Simulation summary

β-Si<sub>3</sub>N<sub>4</sub>, pair made of P at the Si position and Ti at the Si position, charge -2, spin 1/2, about C1 symmetry, nucleus: Si with 4 N at 1.68 to 1.75 Å, 3.1 Å from the atom with the most spin, the higher in isotropic coupling's size of 2 such
functional: HSE06
integrated spin magnetization in the atom's Voronoi volume: 0.006 electrons
site-projected net spin of s character (PAW sphere): 0.003 electrons
PAW-sphere p spin population of the atom: 0.003 electrons

polar orthorhombic HfO<sub>2</sub> (Pca2₁) with C on 1.56% of anion sites, charge-compensated by vacancies on 1.56% of O sites, stress-free, Hf32CO62 cell, uniform polarization reversal with oxygen crossing the cation planes, through Pbcm
functional: HSE06 on r2SCAN+rVV10 geometries
remark: not checked against measurements
ferroelectric switching energy barrier: 218.9 meV per formula unit

zinc blende ZnO with Mn on 25% of the cation sites, stress-free, one quasi-random Zn36Mn12O48 cell
functional: LDA
remark: not checked against measurements; an electronic state is unsure; a structure has almost no gap, so the k-mesh may be too coarse
E − E<sub>wz</sub>: 8.3 meV per formula unit

the reaction Ni(acac)2* + H* → Ni(acac)* + Hacac* on Al-terminated Ni2Al3(10-11), Hacac: acetylacetone (enol), acac: acetylacetonate
functional: harmonic transition-state theory on RPBE//rev-vdW-DF2
remark: a much lower path may exist; only an estimate, as no saddle converged
log₁₀(k<sub>1</sub>/s⁻¹), forward step, per site with θ = 1 for each adsorbed reactant, T = 200 °C: -19.2
log₁₀(k<sub>1</sub>/s⁻¹), forward step, per site with θ = 1 for each adsorbed reactant, T = 300 °C: -13.5
log₁₀(k<sub>1</sub>/s⁻¹), forward step, per site with θ = 1 for each adsorbed reactant, T = 400 °C: -9.5
log10 of the reverse rate coefficient in s⁻¹ per surface site at 300 °C, for unit coverages of the reacting species: -17.1

amorphous In-Zn mixed oxide with a molar In-to-Zn ratio of 2:1, In atom (with a share of the trapped electrons; neighbours O at 2.14, 2.16, 2.21 and 2.62 Å; nearest metal Zn at 2.65 Å; 3.39 Å from the defect) at interstitial H (charge -1; as a hydroxyl; nearest metals Zn at 2.4 Å, Zn at 2.6 Å, In at 2.7 Å, In at 2.8 Å and In at 2.8 Å)
functional: HSE06 on r2SCAN geometries
remark: such values missed their lab check, which had only other elements; a learned potential made the glass; it may ionize in a larger cell; metals trap two of the electrons, and in HSE06 such forms are almost never as stable as charge +1
¹¹⁵In quadrupolar coupling constant C_Q: -346 MHz
EFG tensor asymmetry: 0.66

clean Si(100)-p(2×2) with buckled dimers, C atom (in C4H12NSi; bonded to 3 H and C; one of 2 alike) of reacted SiH2(NEt2)2 (split into C4H12NSi (on Si) and C4H10N (on Si)), coverage 0.42 per nm²
functional: r2SCAN ΔSCF on r2SCAN+rVV10 geometries
remark: its lab check passed, but had no case like this; other products may be lower
binding energy E<sub>b</sub> of the carbon 1s level with respect to the vacuum level of the surface without adsorbates (calibrated to one measured line): 290.22 eV

Sb diffusion along the Σ5 (210)[001] symmetric tilt grain boundary in fcc Rh
functional: r²SCAN
remark: this method missed its lab check
activation energy Q for diffusion parallel to [001], incl. any defect formation: 1.98 eV
activation energy Q for diffusion parallel to [1-20], incl. any defect formation: 2.58 eV
change in diffusion activation energy from bulk to boundary (direction of lowest activation energy): -1.38 eV
Q<sub>gb</sub>,min − Q<sub>bulk</sub> + E<sub>seg</sub>: -2.13 eV

4H-SiC, pair made of Cl at the C position and vanadium at the Si position, 4H polytype, charge +1, spin 3/2, on the quasi-cubic site of C and the quasi-cubic site of Si, about Cs symmetry, nucleus: Si with 4 C at 1.85 to 1.93 Å, 2.69 Å from the atom with the most spin
functional: HSE06
remark: the isotropic part lacks core polarization
eigenvalue of A(²⁹Si) closest to zero: -10.4 MHz
intermediate-magnitude principal value of the ²⁹Si hyperfine tensor: -10.9 MHz
²⁹Si HF tensor principal value A<sub>ii</sub> (largest in magnitude): -12.1 MHz

the reaction Ni(dmap)2(g) + 2/3 Si3H8(g) → NiSi2(s) + Hdmap(g) + CH3N(CH3)CH2C(CH3)O(g) + 8/3 H2(g), Hdmap: 1-dimethylamino-2-propanol, dmap: 1-dimethylamino-2-propoxide
functional: r2SCAN+rVV10//rev-vdW-DF2
remark: this method missed its lab check, putting depositions too far uphill
ZPE-uncorrected reaction energy (electronic energies only): -1.19 eV
reaction free energy ΔG(T = 200 °C, p<sub>i</sub> = 1 bar for each gas): -3.42 eV
reaction free energy ΔG(T = 300 °C, p<sub>i</sub> = 1 bar for each gas): -3.85 eV
reaction free energy ΔG(T = 400 °C, p<sub>i</sub> = 1 bar for each gas): -4.27 eV

cubic GaP (gallium phosphide) (F-43m, no. 216), primary knock-on gallium atom, bonded to 4 P, 144-atom cell at 0 K, kicked along [1 1 0.17], 28° from pointing at a bonded neighbour, on a line that passes 0.5 Å from the Ga atom 3.8 Å ahead, one trajectory after a recoil of 35.7 eV
functional: r²SCAN
remark: not checked against measurements
maximum potential energy along the trajectory relative to the perfect crystal: 26.90 eV

RuCl4 on CH3-precovered Ru(0001) (5.9 CH3/nm²), periodic surface cell of 1.02 square nanometres
functional: rev-vdW-DF2
remark: this method missed its lab check on clean surfaces; it may split as it lands
ΔΔE_ads vs. clean surface (positive = weaker binding): 1.88 eV

interstitial Ir atom in hydrogenated amorphous carbon (a-C:H) containing 36 at.% H, mean over cells' lowest sites
functional: DD-PBE0 on r2SCAN geometries
remark: not checked against measurements; the glass is a bond-switching model; charge or spin leaves the guest in some cells
(+1/0) donor level above the valence band: 0.74 eV
(0/-1) acceptor level above the valence band: 2.41 eV